Computed values

- CsC4O2N2H3S [C2/m]: r2SCAN + spin-orbit coupling spin-orbit-induced spin splitting in the valence band 0.00 meV, linear-in-k valence-band spin-splitting parameter 0.00 eV Å, spin-splitting energy ΔE (CB) 0.00 meV, linear spin-splitting coefficient of the conduction band 0.00 eV Å
- HfZrPdAg [P4mm]: r2SCAN meta-GGA 4d orbital population per Ag atom (occupied states) 9.7, occupied Ag 4d band centre relative to EF -5.37 eV
- Ca₄Se₃S [P2/c]: r2SCAN+rVV10 band-gap shift per unit pressure -42.8 meV/GPa, calculated slope of Eg versus the natural logarithm of volume 2.40 eV, calculated volume deformation potential of the minimum direct band gap 2.40 eV, bulk modulus (K) 56.0 GPa
- Mg4PdPt [C2/m]: r2SCAN meta-GGA volume-normalized absorption cross section of a small nanosphere in water (400–700 nm) 24 μm²/μm³, volume-normalized absorption cross section of a small nanosphere in water (700–1350 nm) 3.6 μm²/μm³